{"compound": "tetragonal molybdenum disilicide (001) on top of monoclinic strontium metasilicate (11-1)", "method": "r²SCAN+rVV10", "smallest cross-interface atomic separation [angstrom]": 1.73, "interfacial dipole [eV]": 1.50}
{"compound": "sodium contact to InGaP2(110)", "method": "r²SCAN", "γ_int [J/m²]": -0.54}
{"compound": "orthorhombic Y4C5(010) on top of tetragonal NbPd3(101)", "method": "r²SCAN+rVV10", "W_sep [J/m²]": 4.23, "smallest cross-interface atomic separation [angstrom]": 2.01, "ΔΦ (film relative to the substrate) [eV]": -0.88}
{"compound": "cubic yttrium nitride (100) with a hexagonal hafnium(10-10) overlayer", "method": "r²SCAN+rVV10 with HSE06 band edges", "remark": "this method failed a lab check: a barrier's change between two metals on one substrate", "n-type Schottky barrier height [eV]": -0.28, "p-type Schottky barrier height [eV]": 1.34}